[HSE06] rhombohedral ZrNb3C3 [R3m], (11-20) surface plane, thickness t = 6.3 Å: density of states within about 0.2 eV of the Fermi energy = 0.541 states/eV per atom
[PBEsol] Fe3Sn, (10-10) film, about 9 Å thick, with Pb for the outermost Sn: density of states within about 0.2 eV of the Fermi energy = 0.761 states/eV per atom, spin polarisation of the electronic states near the Fermi level = -9.85 %, maximum site-projected spin moment = 2.422 Bohr magnetons
[PBEsol] orthorhombic BaVN3 [Cmcm], (100) surface plane, thickness t = 6.4 Å: density of states within about 0.2 eV of the Fermi energy = 0.276 states/eV per atom, spin polarisation of the electronic states near the Fermi level = 56.03 %
[HSE06] Mg6In2N [Fm-3m], (111) surface, 20.4 Å film: density of states within about 0.2 eV of the Fermi energy = 0.354 states/eV per atom
[r²SCAN+SOC] Rh5Al [P4/mmm], (110) surface, 7.7 Å film: density of states within about 0.2 eV of the Fermi energy = 1.471 states/eV per atom
[PBEsol] Pd3Sn4 [R-3m]: density of states within about 0.2 eV of the Fermi energy = 0.354 states/eV per atom
[HSE06] tetragonal DyCo2Ge2 [I4/mmm]: density of states within about 0.2 eV of the Fermi energy = 0.236 states/eV per atom, spin polarisation of the electronic states near the Fermi level = -2.13 %, maximum site-projected spin moment = 5.052 Bohr magnetons
[r²SCAN+rVV10+SOC] trigonal Zr3RuRh2 [P-3m1], (10-10) surface plane, thickness t = 8.0 Å: density of states within about 0.2 eV of the Fermi energy = 0.673 states/eV per atom